DFT results

Crystal	Space group	System	Functional	Nearest-neighbour Ti–Si distance, charge state 0 [angstrom]	off-center distance of the Ti dopant, charge state 0 [angstrom]
GeSi₃	P4̄m2, No. 115	titanium at the germanium position, atomically ordered alloy	DFT-HSE06	2.43	0.69